- Ba4InTaO8 (Cmmm), electrons: r2SCAN+SOC S (600 K, doping 1e+18 cm⁻³) -583 μV/K, S (600 K, doping 1e+19 cm⁻³) -388 μV/K, S (600 K, doping 1e+20 cm⁻³) -213 μV/K, S (600 K, doping 1e+21 cm⁻³) -85 μV/K
- Bi2 O1 Sr4 (No. 107), electrons: r2SCAN+SOC (remark: The undoped crystal's own electrons and holes change the coefficient by 10 μV/K or more up to 10¹⁸ per cm³ at 900 K, and the second set's often at heavier doping and lower temperature too. Those values hang on the gap, and on giving electrons and holes the same relaxation time. r2SCAN usually makes a gap too narrow. HSE06 gives these bands a gap of 0.88 eV) S (600 K, doping 1e+18 cm⁻³) -436 μV/K, S (600 K, doping 1e+19 cm⁻³) -246 μV/K, S (600 K, doping 1e+20 cm⁻³) -106 μV/K